Computed values

Within r²SCAN with a full core hole, an O atom (neighbours Ga at 1.91 Å (which has 4 O), Zn at 1.98 Å (4 O), Zn at 2.06 Å (4 O), In at 2.27 Å (5 O); 2.33 Å from the defect) at an O vacancy (charge +2; the missing O was bonded to 1 Ga and 2 Zn; nearest metals Zn at 2.2 Å, Ga at 2.3 Å, Zn at 2.5 Å, Zn at 3.1 Å and Ga at 3.7 Å) in low-density a-InGaZnO4 (ρ = 5.53 g/cm³) (spectral broadening 1 eV, measured ZnO peak used as the energy calibration standard) (remark: not checked against measurements; a learned potential made the glass) is found to have a peak cross-section of the O K-edge absorption (1st of 2 peaks) of 1.48 Mb and a peak cross-section of the O K-edge absorption (2nd of 2 peaks) of 0.37 Mb.